When ordered AlP$_{0.25}$As$_{0.75}$ (Cm) (constrained to the Ga$_4$PAs$_3$ lattice) is calculated with PBE (remark: doubtful), the electron band mass is 0.33 m_0.